{"formula": "gas-phase reaction WBr5 → WBr4 + Br", "xc": "r²SCAN+rVV10//PBE0-D3(BJ)", "remark": "not checked against measurements; spin-orbit coupling is treated only roughly", "reaction enthalpy at 298 K [kJ mol⁻¹]": 212.5}
{"formula": "gas-phase reaction Ir(thd)(chd) + H2 → IrH(chd) + Hthd", "case": "chd: 1,3-cyclohexadiene, thd: 2,2,6,6-tetramethyl-3,5-heptanedionato", "xc": "ωB97M-V//PBE0-D3(BJ)", "remark": "not checked against measurements", "reaction enthalpy at 298 K [kJ mol⁻¹]": 158.1, "reaction Gibbs free energy at 298 K and 1 bar [kJ mol⁻¹]": 133, "reaction Gibbs free energy at 500 K and 1 bar [kJ mol⁻¹]": 115, "reaction Gibbs free energy at 700 K and 1 bar [kJ mol⁻¹]": 97}
{"formula": "the gas-phase reaction Sn(OMe)4 + H2S → Sn(OMe)3(SH) + MeOH", "xc": "ωB97M(2)//PBE0-D3(BJ)", "remark": "not checked against measurements", "reaction enthalpy at 298 K [kJ mol⁻¹]": -38.0}
{"formula": "gas-phase reaction Ge(OMe)4 + HF → GeF(OMe)3 + MeOH", "xc": "r²SCAN-D4//PBE0-D3(BJ)", "remark": "not checked against measurements", "reaction enthalpy at 298 K [kJ mol⁻¹]": -28.8}
{"formula": "the gas-phase abstraction Al(CH3)2Cl + CH3 → Al(CH3)2 + CH3Cl", "xc": "ωB97M-V//ωB97X-D3(BJ)", "enthalpy of reaction at 298 K [kJ mol⁻¹]": 168.8, "reaction Gibbs energy ΔrG at 100 °C and 1 bar [kJ mol⁻¹]": 168.6, "reaction Gibbs energy ΔrG at 200 °C and 1 bar [kJ mol⁻¹]": 168.8, "reaction Gibbs energy ΔrG at 300 °C and 1 bar [kJ mol⁻¹]": 169.3, "reaction Gibbs energy ΔrG at 400 °C and 1 bar [kJ mol⁻¹]": 169.9}
{"formula": "gas-phase reaction B(OtBu)3 + H2S → B(OtBu)2(SH) + tBuOH", "xc": "r²SCAN-D4//PBE0-D3(BJ)", "remark": "not checked against measurements", "reaction enthalpy at 298 K [kJ mol⁻¹]": 64.8}
{"formula": "gas-phase reaction Pt(acac)2 + NH3 → Pt(NH2)(acac) + Hacac", "case": "acac: acetylacetonato", "xc": "ωB97M-V//PBE0-D3(BJ)", "remark": "not checked against measurements", "reaction enthalpy at 298 K [kJ mol⁻¹]": 163.8, "reaction Gibbs free energy at 298 K and 1 bar [kJ mol⁻¹]": 144, "reaction Gibbs free energy at 500 K and 1 bar [kJ mol⁻¹]": 130, "reaction Gibbs free energy at 700 K and 1 bar [kJ mol⁻¹]": 115}
{"formula": "gas-phase reaction CH3CHCO → CH3CH + CO", "xc": "rev-vdW-DF2//PBE0-D3(BJ)", "remark": "not checked against measurements", "reaction enthalpy at 298 K [kJ mol⁻¹]": 338.3}
{"formula": "gas-phase reaction Al(CH3CH(CH2)CH3)2Cp → Al(CH3CH(CH2)CH3)(CH3CHCH2)Cp + CH3", "xc": "PBE0-D3(BJ)", "remark": "not checked against measurements", "reaction enthalpy at 298 K [kJ mol⁻¹]": 318.4, "entropy of reaction at 298 K and 1 bar [J/(mol K)]": 166}
{"formula": "gas-phase reaction SiH3(NEt2) → SiH3(NHEt) + C2H4", "xc": "r²SCAN-D4//PBE0-D3(BJ)", "remark": "not checked against measurements", "reaction enthalpy at 298 K [kJ mol⁻¹]": 75.8}
{"formula": "gas-phase reaction SbH2(NiPr2) → SbH + HNiPr2", "xc": "ωB97M-V//PBE0-D3(BJ)", "remark": "not checked against measurements", "reaction enthalpy at 298 K [kJ mol⁻¹]": 61.3, "reaction Gibbs free energy at 298 K and 1 bar [kJ mol⁻¹]": 16, "reaction Gibbs free energy at 500 K and 1 bar [kJ mol⁻¹]": -15, "reaction Gibbs free energy at 700 K and 1 bar [kJ mol⁻¹]": -46}
{"formula": "gas-phase reaction CH2NH → HCN + H2", "xc": "CCSD(T)//PBE0-D3(BJ)", "remark": "not checked against measurements", "reaction enthalpy at 298 K [kJ mol⁻¹]": 41.9}
{"formula": "gas-phase reaction Rh(EtCp)(cod) + H2 → RhH(cod) + EtCpH", "case": "cod: 1,5-cyclooctadiene", "xc": "r²SCAN-D4//PBE0-D3(BJ)", "remark": "not checked against measurements", "reaction enthalpy at 298 K [kJ mol⁻¹]": 208.5}
{"formula": "the gas-phase reaction Si3H8 → SiH3SiH2 + SiH3", "xc": "r²SCAN-D4//PBE0-D3(BJ)", "remark": "not checked against measurements", "reaction enthalpy at 298 K [kJ mol⁻¹]": 290.9}
{"formula": "vapor-phase ligand metathesis of RhCl(CO)2 with SiH2Cl2 giving RhH(CO)2 and SiHCl3", "xc": "PBE0-D3(BJ)//ωB97X-D3(BJ)", "remark": "not checked against measurements", "enthalpy of reaction at 298 K [kJ mol⁻¹]": -8.2}
{"formula": "vapor-phase ligand metathesis of SiHCl3 with AlCl3 giving SiCl4 and AlHCl2", "xc": "PBE0-D3(BJ)//ωB97X-D3(BJ)", "remark": "not checked against measurements", "enthalpy of reaction at 298 K [kJ mol⁻¹]": 57.4}